First-principles data

* NbRh3Ga2 (space group P4/mmm), on the lattice of VRh3Ga2: r²SCAN avg. NN distance rNN 2.569 angstrom, Nb-site bond length averaged over the 12 nearest neighbours 2.794 angstrom
* tetragonal AgCuAsO4 (space group I-4, No. 82), sheared by +1.5% between the [100] and [001] axes: r²SCAN avg. NN distance rNN 1.830 angstrom
* tetragonal Zr2Cd3 (space group P4/nmm, No. 129), in the Zr2Au3 lattice: r²SCAN avg. NN distance rNN 2.919 angstrom, average Cd-site bond length (first coordination sphere) 3.024 angstrom
* KNaPb2Br6 (space group R3), +2.4% uniaxial strain along [1-100], other dimensions held: r²SCAN avg. NN distance rNN 3.057 angstrom, minimum distance from Pb to its nearest neighbors 3.024 angstrom, largest Pb–ligand distance in the first coordination shell 3.091 angstrom
* Li2O (space group Fm-3m), +4.5% shear strain between [001] and [110]: r²SCAN avg. NN distance rNN 1.941 angstrom, minimum distance from O to its nearest neighbors 1.941 angstrom, largest O–ligand distance in the first coordination shell 2.022 angstrom
* trigonal Ta2Sn2S7Se (space group P3m1, No. 156), uniaxial [11-20] strain of +1.5%, laterally clamped: r2SCAN+D3(BJ) avg. NN distance rNN 2.523 angstrom, minimum distance from S to its nearest neighbors 2.488 angstrom, largest S–ligand distance in the first coordination shell 2.549 angstrom
* tetragonal Sn4S5 (space group I4/m, No. 87), +2.4% biaxial strain parallel to (110), zero out-of-plane strain: r²SCAN avg. NN distance rNN 2.665 angstrom, minimum distance from Sn to its nearest neighbors 2.637 angstrom, largest Sn–ligand distance in the first coordination shell 3.129 angstrom
* tetragonal AgH4MoNSe4 (space group I-4, No. 82), in the AgH4MoNS4 lattice: HSE06+D3 avg. NN distance rNN 1.755 angstrom, average Se-site bond length (first coordination sphere) 2.318 angstrom
* trigonal InAl7N8 (space group P3m1, No. 156), in the GaAl7N8 lattice: r²SCAN avg. NN distance rNN 1.873 angstrom, In-site bond length averaged over the 4 nearest neighbours 2.062 angstrom
* RhPt4Al5 (space group P4/mmm), on the lattice of RhNi4Al5: r²SCAN avg. NN distance rNN 2.495 angstrom, Pt-site bond length averaged over the 8 nearest neighbours 2.512 angstrom
* orthorhombic CdHg3Se2Te2 (space group Cmm2, No. 35), in the MgHg3Se2Te2 lattice: r²SCAN avg. NN distance rNN 2.703 angstrom, Cd-site bond length averaged over the 4 nearest neighbours 2.735 angstrom
* β-BaZrF6, +3% biaxial strain parallel to (001), zero out-of-plane strain: HSE avg. NN distance rNN 2.179 angstrom, minimum distance from Zr to its nearest neighbors 2.032 angstrom, largest Zr–ligand distance in the first coordination shell 2.293 angstrom
* CrRu2 (space group Cmmm), on the lattice of CrAu2: r²SCAN avg. NN distance rNN 2.688 angstrom, Ru-site bond length averaged over the 12 nearest neighbours 2.831 angstrom
* strontiofluorite (SrF2), sheared by +3% between the [001] and [110] axes: r²SCAN avg. NN distance rNN 2.489 angstrom, minimum distance from Sr to its nearest neighbors 2.489 angstrom, largest Sr–ligand distance in the first coordination shell 2.532 angstrom
* TiZrSnS6 (space group Cm), +1.6% biaxial strain in the (001) plane, other dimensions held: r2SCAN+D3(BJ) avg. NN distance rNN 2.481 angstrom, minimum distance from Sn to its nearest neighbors 2.542 angstrom, largest Sn–ligand distance in the first coordination shell 2.647 angstrom
* ZrO2 (space group Pca21), +1% biaxial strain in the (010) plane, other dimensions held: r²SCAN avg. NN distance rNN 2.071 angstrom, minimum distance from O to its nearest neighbors 2.040 angstrom, largest O–ligand distance in the first coordination shell 2.321 angstrom